PET-MAD-S 1.6 (machine-learned potential) predicts that a (11-20)-oriented surface of ordered Si0.5Ge0.5 in P3m1 (7.9 Å film, hydrogen-capped) has a surface energy relative to the bulk and H2 molecules of 0.315 J/m². PBEsol gives a (10-10)-oriented surface of 2H-GaAs (3.5 Å film) an ionization potential of 5.3 eV. Experiment gives GaAs (F-43m) an ionisation energy of 5.5 eV (photoemission threshold). PBE gives a sheet of MoReSe4 a density of states within about 0.4 eV of the Fermi level of 0.394 states/eV per atom. MACE-MPA-0 (machine-learned potential) gives CeTiS2 in R-3m a bulk modulus of 81 GPa.